Computed values

## Zr (0001) bonded to MgF2 (101)
r2SCAN+rVV10 with HSE06 band edges results
n-type SBH: 2.60 eV

## orthorhombic MoO3 (100) with a tetragonal Pt3Ge (112) overlayer
r2SCAN+rVV10 with HSE06 band edges results
remark: this method failed a lab check: a barrier's change between two metals on one substrate
n-type SBH: 0.260 eV
p-type SBH: 2.94 eV

## amorphous SiZrO4 on 4H-SiC
r2SCAN with hybrid band edges results
remark: a learned potential made the glass; this method failed a lab check: barrier for electrons
conduction-band offset ΔEc (SiZrO4 relative to 4H-SiC): 1.27 eV

## monolayer Sb2Te3 on Ta(110)
r2SCAN+rVV10 with HSE06 band edges results
remark: the sheet didn't stay whole; this method failed a lab check: a barrier's change between two contacts, against spectra
n-type SBH: -0.151 eV
p-type SBH: 0.885 eV

## Co (0001) bonded to bixbyite-type In2O3 (110)
r2SCAN+rVV10 with HSE06 band edges results
n-type SBH: -0.260 eV

## cubic CaO (100) with a NaCl-type LaBi (100) overlayer
r2SCAN+rVV10 with HSE06 band edges results
remark: this method failed a lab check: a barrier's change between two metals on one substrate
n-type SBH: 1.90 eV
p-type SBH: 3.41 eV

## Cu(001) on ZnF2(100) (rutile structure)
r2SCAN+rVV10 with HSE06 band edges results
n-type SBH: 1.51 eV

## BeTe (001) with a Ti3SiC2 overlayer
r2SCAN with HSE06 band edges results
remark: this method failed a lab check: a barrier's change between two contacts on one III–V crystal; this method failed a lab check: a barrier's change between two nitrides or other such compounds on Si or Ge
n-type SBH: 0.980 eV
p-type SBH: 1.43 eV

## tetragonal SnO2 (101) with a rhombohedral Sb (0001) overlayer
r2SCAN+rVV10 with HSE06 band edges results
remark: this method failed a lab check: a barrier's change between two metals on one substrate
n-type SBH: -0.0816 eV
p-type SBH: 2.93 eV

## BeTe (110) with a TiC overlayer
r2SCAN with HSE06 band edges results
remark: this method failed a lab check: a barrier's change between two contacts on one III–V crystal; this method failed a lab check: a barrier's change between two nitrides or other such compounds on Si or Ge
n-type SBH: 1.25 eV
p-type SBH: 1.16 eV

## cubic BN (110) with a hexagonal Ti (0001) overlayer
r2SCAN+rVV10 with HSE06 band edges results
remark: this method failed a lab check: a barrier's change between two metals on one substrate
n-type SBH: 3.24 eV
p-type SBH: 2.55 eV

## ZnS (110) with a Ca overlayer
r2SCAN with HSE06 band edges results
remark: this method failed a lab check: a barrier's change between two contacts on one III–V crystal; this method failed a lab check: a barrier's change between two nitrides or other such compounds on Si or Ge
n-type SBH: 0.725 eV
p-type SBH: 2.63 eV

## Pnma NiGe(001) on P63mc AlN(11-20)
r2SCAN+rVV10 with HSE06 band edges results
remark: this method failed a lab check: a barrier's change between two metals on one substrate
n-type SBH: 2.85 eV
p-type SBH: 2.79 eV

## hexagonal AlN (10-10) with a monoclinic CuAl (10-1) overlayer
r2SCAN+rVV10 with HSE06 band edges results
remark: this method failed a lab check: a barrier's change between two metals on one substrate
n-type SBH: 2.80 eV
p-type SBH: 2.85 eV

## CdSe (0001) with a Ti2AlC overlayer
r2SCAN with HSE06 band edges results
remark: this method failed a lab check: a barrier's change between two contacts on one III–V crystal; this method failed a lab check: a barrier's change between two nitrides or other such compounds on Si or Ge
n-type SBH: -0.627 eV
p-type SBH: 2.04 eV

## BaTiO3/4H-SiC gate stack
r2SCAN with hybrid band edges results
remark: a learned potential made the glass; this method failed a lab check: barrier for electrons
conduction-band offset ΔEc (BaTiO3 relative to 4H-SiC): 0.395 eV

## trigonal La2O2S (01-11) with a trigonal PtSe2 (0001) overlayer
r2SCAN+rVV10 with HSE06 band edges results
remark: this method failed a lab check: a barrier's change between two metals on one substrate
n-type SBH: 2.82 eV
p-type SBH: 1.26 eV

## P42/mnm IrO2(100) on Fd-3m C(110)
r2SCAN+rVV10 with HSE06 band edges results
remark: this method failed a lab check: a barrier's change between two metals on one substrate
n-type SBH: 3.95 eV
p-type SBH: 1.35 eV

## B1 MgO (100) with a cubic YP (100) overlayer
r2SCAN+rVV10 with HSE06 band edges results
remark: this method failed a lab check: a barrier's change between two metals on one substrate
n-type SBH: 3.72 eV
p-type SBH: 2.97 eV

## 1L antimonene/In (001) interface
r2SCAN+rVV10 with HSE06 band edges results
remark: this method failed a lab check: a barrier's change between two contacts, against spectra
n-type SBH: 0.708 eV
p-type SBH: 0.761 eV

## Hf on BeTe(001)
r2SCAN with HSE06 band edges results
remark: this method failed a lab check: a barrier's change between two contacts on one III–V crystal; this method failed a lab check: a barrier's change between two nitrides or other such compounds on Si or Ge
n-type SBH: 1.02 eV
p-type SBH: 1.39 eV

## BeTe (001) with a Ni overlayer
r2SCAN with HSE06 band edges results
remark: this method failed a lab check: a barrier's change between two contacts on one III–V crystal; this method failed a lab check: a barrier's change between two nitrides or other such compounds on Si or Ge
n-type SBH: 2.15 eV
p-type SBH: 0.259 eV

## tetragonal AgLaOS (001) with a bct In (101) overlayer
r2SCAN+rVV10 with HSE06 band edges results
remark: this method failed a lab check: a barrier's change between two metals on one substrate
n-type SBH: 1.38 eV
p-type SBH: 1.02 eV

## zircon-type ZrSiO4 (110) with a face-centered cubic Pt (100) overlayer
r2SCAN+rVV10 with HSE06 band edges results
remark: this method failed a lab check: a barrier's change between two metals on one substrate
n-type SBH: 2.33 eV
p-type SBH: 4.16 eV

## 1L PtSe2/TaS2 interface
r2SCAN+rVV10 with HSE06 band edges results
remark: this method failed a lab check: a barrier's change between two contacts, against spectra
n-type SBH: 1.59 eV
p-type SBH: 0.152 eV

## cubic NaCl (100) with an orthorhombic Pd3Te2 (010) overlayer
r2SCAN+rVV10 with HSE06 band edges results
remark: this method failed a lab check: a barrier's change between two metals on one substrate
n-type SBH: 2.76 eV
p-type SBH: 3.92 eV

## 1L ZrS3/Au (111) interface
r2SCAN+rVV10 with HSE06 band edges results
remark: this method failed a lab check: a barrier's change between two contacts, against spectra
n-type SBH: 0.172 eV
p-type SBH: 1.85 eV

## tetragonal BiOCl (001) with a face-centered cubic Pt (100) overlayer
r2SCAN+rVV10 with HSE06 band edges results
remark: this method failed a lab check: a barrier's change between two metals on one substrate
n-type SBH: -0.0853 eV
p-type SBH: 3.45 eV

## Si (001) with an Y overlayer
r2SCAN with HSE06 band edges results
n-type SBH: 0.124 eV
p-type SBH: 0.995 eV
measured: Y on Si: Schottky barrier for electrons 0.39 eV (n-type Si, contact is silicide formed by reaction of the metal), Schottky barrier for holes 0.7 eV (p-type)

## tetragonal MgF2 (100) with a cubic HfN (100) overlayer
r2SCAN+rVV10 with HSE06 band edges results
remark: this method failed a lab check: a barrier's change between two metals on one substrate
n-type SBH: 1.60 eV
p-type SBH: 8.03 eV

## t-ZrO2 (001) with a tetragonal MoO2 (100) overlayer, lattice match 2
r2SCAN+rVV10 with HSE06 band edges results
remark: this method failed a lab check: a barrier's change between two metals on one substrate
n-type SBH: 1.77 eV
p-type SBH: 3.92 eV

## rhombohedral InF3 (10-14) with an orthorhombic NiSi (111) overlayer
r2SCAN+rVV10 with HSE06 band edges results
remark: this method failed a lab check: a barrier's change between two metals on one substrate
n-type SBH: 0.655 eV
p-type SBH: 5.78 eV